Calculated properties

MgZrIrAl (F4̄3m); PET-MAD-S 1.6 (machine-learned potential); volume 16.8 Å³ per atom
Sc2InS (R3m), (11-20) surface, 3.5 Å film; rev-vdW-DF2; work function Φ 3.59 eV
Si₂C (I4̄m2), Bi atom occupying a Si lattice site (Bi_Si) (next to 4 C), 1 in 20; r2SCAN+SOC; density of states within about 0.4 eV of the Fermi energy 0.183 states/eV per atom
SrPd₆Si₄ (P6̄m2), neutral missing Pd atom (v_Pd) (11-fold site), 33-atom cell, from the pure elements; DFT-PBEsol; defect formation enthalpy ΔH_f 2.22 eV
Cu2Sb-type MnAlGe (P4/nmm), Pd substituting for Mn, 1 in 8; r2SCAN+rVV10 (remark: doubtful: it includes the strain energy of another functional's geometry); substitution energy E_sub 0.00 eV
Ga₆Al₂P₇Sb (P1), In atom occupying an Al lattice site (In_Al) (next to 2 P and 2 Sb), 1 in 4; BLYP (remark: doubtful: it includes the strain energy of another functional's geometry); substitution energy E_sub 1.31 eV
Hg₂Zn₄SeTe₅ (P3m1), Sb atom occupying a Zn lattice site (Sb_Zn) (site 1 of 4), 1 in 12; DFT-r2SCAN; cell length a 4.414 Å; lattice constant c 21.80 Å; average distance from the impurity site to the 4 nearest atoms 3.014 Å; volume change per atom 2.881 %
In₄P₃As (R3m), (112̄0)-oriented surface, 10.5 Å film; DFT-r2SCAN; CBM depth below vacuum 3.99 eV
Pd₂AgSb, thin (110)-oriented layer, about 9 Å thick (on the ordered crystal's own axes); DFT-r2SCAN (remark: doubtful); density of states within about 0.2 eV of the Fermi energy 0.433 states/eV per atom
Mg₅STeSe₃ (Cm); DFT-r2SCAN (remark: doubtful); directionally averaged hole effective mass (harmonic mean) 0.610 m0
CuNi₅In₂ (Amm2); SevenNet-l3i5 (machine-learned potential); formation energy from the elements -0.08 eV/atom
Se (Pm3̄m); DFT-r2SCAN; cell length a 2.816 Å; density 5.873 g cm⁻³; average distance from each atom to its closest neighbor 2.816 Å; shortest nearest-neighbor distance 2.816 Å [experimental value: a = 2.97 Å (α'-Se cubic); Se (hexagonal chains, P3121): density = 4.81 g/cm³ (298 K)]
Sr5Bi2O2 (P4/mmm), Ca substituting for Sr (14-fold site), 1 in 20; PET-OMat-S (machine-learned potential); substitution energy E_sub -0.20 eV
LiCNS (Pnma), (010)-oriented surface, 9.1 Å film; PBEsol+D3(BJ); CBM depth below vacuum 1.94 eV
Y6PdCu5 (Cmmm), Pt substituting for Cu (site 2 of 3), 1 in 15; BEEF-vdW (remark: doubtful: it includes the strain energy of another functional's geometry); substitution energy E_sub -1.97 eV
SrCuMnSe3 (Cmcm), (110) surface, 11.2 Å film; DFT-HSE06; density of states within about 0.2 eV of the Fermi energy 0.196 states/eV per atom; spin polarization near the Fermi level 99.66 %; max. atomic spin moment m_s 4.447 Bohr magnetons
Fe₂Co₃Ge (P3̄m1), Ni atom occupying a Fe lattice site (Ni_Fe) (site 2 of 3), 1 in 12; DFT-r2SCAN; substitution energy E_sub 0.63 eV
LaPtBi (P6₃mc), neutral missing Pt atom (v_Pt), 54-atom cell, from the pure elements; MACE-MPA-0 (machine-learned potential); defect formation enthalpy ΔH_f 1.16 eV
V₄Pt₅Pd (P4/mmm); DFT-PBEsol; formation energy from the elements -0.53 eV/atom
Y₆SiC₂I₆ (C2/m); HSE06+D3(BJ) (remark: doubtful: it includes the strain energy of another functional's geometry); formation energy from the elements -1.44 eV/atom
Ga2Al (P4/mmm), (001) surface, 18.4 Å film; DFT-HSE06; theoretical energy gap 0.00 eV
Ga₂SnTe (I4̄2d), S atom occupying a Te lattice site (S_Te), 1 in 10; HSEsol; theoretical maximum bandgap in the neighbourhood of the Fermi energy 0.777 eV; theoretical energy gap between occupied and unoccupied states 0.777 eV
BaIrP (P2₁3), neutral interstitial Xe (Xeᵢ), 48-atom cell; HISS; density of states within about 0.4 eV of the Fermi energy 0.204 states/eV per atom
ZrTi2Pt3Si3 (P3m1); DFT-r2SCAN; cell length a 4.203 Å; lattice constant c 10.34 Å